DFT results

Compound	Space group	Case	Functional	Remark	Result
Sc-Zn-Al compound Sc6ZnAl5	Cmmm, orthorhombic	(0 1 0) surface, t_film = 21.2 Å	SG4	-	density of states within about 0.2 eV of the Fermi level 0.533 states/eV per atom
palladium copper arsenide Pd6CuAs	I4/mmm, tetragonal	(1 0 0) surface, t_film = 4.0 Å	HSE06 hybrid DFT	doubtful	density of states within about 0.2 eV of the Fermi level 0.397 states/eV per atom
hafnium niobium tin sulfide Hf2NbSnS8	P2/m, monoclinic	two-dimensional crystal, 1-layer	TM	-	density of states within about 0.2 eV of the Fermi level 0.287 states/eV per atom
Ag2Mn2AsS6(1 1 0) surface	C2/m, monoclinic	t_film = 10.1 Å	HSE06 hybrid DFT	not the ground state	density of states within about 0.2 eV of the Fermi level 0.144 states/eV per atom; spin polarisation near the Fermi level 99.99 %; largest spin moment on one atom 3.862 μB